Simulation summary

[r²SCAN+rVV10] In2SeS (P3m1, trigonal): nearest-neighbour In–S distance = 2.40 Å, nearest-neighbour In–Se distance = 2.63 Å
[r2SCAN] Hf2ZrPt4Sb4 (I-42m, tetragonal): specific heat c_v at 298 K = 0.154 J/(g K)
[r2SCAN] Ta5As4 (I4/m, tetragonal): Ta phonon band center = 142 cm⁻¹, As phonon band center = 194 cm⁻¹
[r²SCAN+rVV10] CrP2S6 (R3, rhombohedral), at 600 K: median group velocity of heat-carrying phonons along the direction of lowest thermal conductivity = 1.6 km/s, median phonon lifetime (heat-carrying modes, minimum-κ direction) = 14 ps
[r2SCAN] KNbS2 (P63/mmc, hexagonal), at 600 K: a-axis lattice thermal conductivity of a single 100 nm grain = 5.3 W m⁻¹ K⁻¹, lattice thermal conductivity κ_L of an individual 100 nm crystallite along the b axis = 5.3 W m⁻¹ K⁻¹, lattice thermal conductivity along the c axis within a single 100 nm grain = 2.1 W m⁻¹ K⁻¹
[PBEsol+U] HfNbO4 (I41md): frequency of the highest polar LO mode = 756 cm⁻¹
[r²SCAN and HSE06] hexagonal Gd2O2S (P-3m1, trigonal): electronic contribution to the dielectric constant = 4.71, ionic dielectric constant ε_ion = 9.20, index of refraction = 2.17, refractive index anisotropy (Δn) = 0.002, reflectivity below the band gap = 0.136, electronic polarizability = 11.3 Å³ per formula unit; vs expt.: refractive index 2.2
[r2SCAN] BaZnV2O7 (P21/c, monoclinic): Ba root mean square displacement (1D RMSD) at 0 K = 0.042 Å, Zn root mean square displacement (1D RMSD) at 0 K = 0.047 Å, V root mean square displacement (1D RMSD) at 0 K = 0.042 Å, O root mean square displacement (1D RMSD) at 0 K = 0.065 Å
[r2SCAN] zincospiroffite (Zn2Te3O8): frequency of the most intense Raman mode = 718 cm⁻¹, area % of the strongest Raman peak = 30, Raman scattering efficiency S of the strongest mode = 500 ×10⁻⁹ per cm per sr, differential Raman cross section per unit volume summed over all lines = 1700 ×10⁻⁹ per cm per sr, directionally averaged high-frequency permittivity = 4.06
[r²SCAN+U] Sr6NiRu2O12 (C2/m, monoclinic): Ru rms displacement from equilibrium along a, ⟨u_a²⟩^(1/2), at 298 K = 0.052 Å, root-mean-square displacement of ruthenium atoms along b at 298 K = 0.052 Å, rms thermal displacement of Ru atoms parallel to c at 298 K = 0.059 Å, O rms displacement from equilibrium along a, ⟨u_a²⟩^(1/2), at 298 K = 0.093 Å, root-mean-square displacement of oxygen atoms along b at 298 K = 0.094 Å, rms thermal displacement of O atoms parallel to c at 298 K = 0.088 Å
[r2SCAN] apatite-type Sr10(PO4)6S: centre of the most intense infrared absorption band = 1007 cm⁻¹, intensity of the strongest IR band = 6789 km/mol, sum of IR intensities = 23562 km/mol, frequency of the highest polar LO mode = 1112 cm⁻¹
[r²SCAN+U and HSE06] BaMo2O2(P2O7)2 (P21/c, monoclinic): centre of the most intense infrared absorption band = 963 cm⁻¹, intensity of the strongest IR band = 3897 km/mol, sum of IR intensities = 22829 km/mol, frequency of the highest polar LO mode = 1268 cm⁻¹
[r²SCAN+rVV10] Rb2AgVS4 (Fddd, orthorhombic), at 300 K: phonon frequency at which cumulative κ_lat reaches 50% of the total = 28 cm⁻¹, phonon frequency at which cumulative κ_lat reaches 90% of the total = 98 cm⁻¹
[r2SCAN] MgZn2O3 (Cc, monoclinic), at 600 K: lattice thermal conductivity along the a axis = 12 W m⁻¹ K⁻¹, κ_L,b = 10 W m⁻¹ K⁻¹, LTC along the c-axis = 12 W m⁻¹ K⁻¹
[r²SCAN+rVV10] Zn2SnSe4 (I-4, tetragonal), at 300 K: lattice thermal conductivity along the a axis = 6.4 W m⁻¹ K⁻¹, κ_L,b = 6.4 W m⁻¹ K⁻¹, LTC along the c-axis = 5.9 W m⁻¹ K⁻¹
[r²SCAN+rVV10] Hg3SeS2 (Cc, monoclinic): cell volume per atom = 27 Å³/atom